Calculated properties

We ran PBE on lithium tungstate (space group No. 63) and found that its net moment is 0.00 μB per atom.

We ran r²SCAN+U on VCrFe$_{2}$O$_{6}$ (space group No. 146) and found that its net moment is 0.00 μB per atom.

When CoNiO$_{2}$ (space group No. 166) is calculated with r²SCAN+U, the net moment is 0.25 μB per atom.

We ran r2SCAN on Hf$_{2}$CaSrO$_{6}$ (space group No. 11) and found that its net moment is 0.00 μB per atom.

When ZnCu$_{4}$La (space group No. 187) is calculated with r2SCAN, the net moment is 0.00 μB per atom.

We ran r²SCAN+U on Rb$_{3}$NiO$_{6}$ (space group No. 1) and found that its net moment is 0.20 μB per atom.

When Ba4SbI5 (space group Immm) is calculated with r²SCAN+rVV10, the net moment is 0.00 μB per atom.

We ran r2SCAN on CaMn3Ge4O12 (space group Im-3) and found that its net moment is 0.00 μB per atom.

We ran r²SCAN+rVV10 on Bi$_{2}$Ge$_{3}$Te$_{6}$ (space group No. 160) and found that its net moment is 0.00 μB per atom.

When Mg2RhPb (space group F-43m) is calculated with r2SCAN, the net moment is 0.00 μB per atom.

We ran r2SCAN on In3GaS4 (space group R3m) and found that its net moment is 0.00 μB per atom.

We ran r2SCAN on Ni$_{4}$ErP$_{2}$ (space group No. 136) (remark: 4f moments left out) and found that its net moment is 0.00 μB per atom.

We ran r²SCAN+U on Ti$_{3}$K$_{5}$O$_{8}$ (space group No. 2) and found that its net moment is 0.00 μB per atom.

We ran r2SCAN on AuRbSe (space group No. 51) and found that its net moment is 0.00 μB per atom.

We ran r²SCAN+rVV10 on OsW$_{3}$C$_{3}$ (space group No. 156) and found that its net moment is 0.00 μB per atom.

We ran r2SCAN on PbRhSm (space group No. 189) (remark: 4f moments left out) and found that its net moment is 0.00 μB per atom.

When Sn$_{3}$Ni$_{2}$Ba$_{12}$ (space group No. 139) is calculated with r2SCAN, the net moment is 0.00 μB per atom.

When CdRbP$_{7}$ (space group No. 147) is calculated with r2SCAN, the net moment is 0.00 μB per atom.

We ran r2SCAN on barium cuprate (space group No. 62) and found that its net moment is 0.00 μB per atom.

When IrRuMnTi (space group No. 216) is calculated with r²SCAN+rVV10, the net moment is 0.00 μB per atom.

When HfTl$_{2}$F$_{6}$ (space group No. 38) is calculated with HSE06, the net moment is 0.00 μB per atom.

When SnCoNaO$_{4}$ (space group No. 14) is calculated with r2SCAN, the net moment is 0.00 μB per atom.

We ran r2SCAN on awaruite (Ni$_{3}$Fe) and found that its net moment is 1.33 μB per atom. As measured, it has a saturation moment per atom of 1.22 μB (single crystal, 300 K, atomically ordered, volume magnetization).

We ran r2SCAN on Sn$_{2}$AuRhHf$_{2}$ (space group No. 115) and found that its net moment is 0.00 μB per atom.

We ran r2SCAN on RbSr2Tl (space group Fm-3m) and found that its net moment is 0.00 μB per atom.

We ran r²SCAN+rVV10 on Ga$_{2}$BeTe$_{4}$ (space group No. 82) and found that its net moment is 0.00 μB per atom.

When BiPd$_{4}$Ac$_{3}$ (space group No. 47) is calculated with r2SCAN, the net moment is 0.00 μB per atom.

When GdCs$_{5}$Te$_{4}$ (space group No. 82) is calculated with PBE, the net moment is 0.70 μB per atom.

When Pt$_{3}$B$_{2}$ (space group No. 155) is calculated with r2SCAN, the net moment is 0.00 μB per atom.

We ran PBE on GdSn3 (space group Pm-3m) and found that its net moment is 0.00 μB per atom.

When CoNiKSe$_{2}$ (space group No. 21) is calculated with r2SCAN, the net moment is 0.00 μB per atom.

We ran r2SCAN on Ni$_{4}$Sb (space group No. 87) and found that its net moment is 0.00 μB per atom.